Simulation summary

Formula; Symmetry; Case; Method; Remark; Result
Cu4MnFe3O8; R-3m; -; PBE+U; -; volume 11.9 Å³ per atom
S3SeSnTi; P3m1; -; MACE-MPA-0 (machine-learned potential); doubtful: it includes the strain energy of another functional's geometry; formation energy -0.75 eV per atom
Pb2SnTiO6; P4/mmm; -; MACE-MPA-0 (machine-learned potential); without LO-TO splitting; highest zone-center phonon frequency 704 cm⁻¹
Ti3SnO8; C2/m; +2.4% biaxial strain in the (001) plane; DFT (LDA); -; mean electron effective mass 0.71 electron masses
CaCo2O4Sr; I4/mmm; ε_biax = -0.75% in the (110) plane; DFT-PBE; -; strain normal to the (110) plane 0.591 %
MoReS2Te2; Imm2; ε_biax = +2.4% in the (001) plane; WC; -; calculated band gap 0.00 eV
AuClTe2; Cmcm; under 1 GPa pressure; DFT-PBE; doubtful; density of states within about 0.2 eV of the Fermi level 0.096 states/eV per atom
GeO8SiZr2; Pmmm; ε_biax = -0.5% in the (010) plane; RPBE; -; calculated band gap 1.57 eV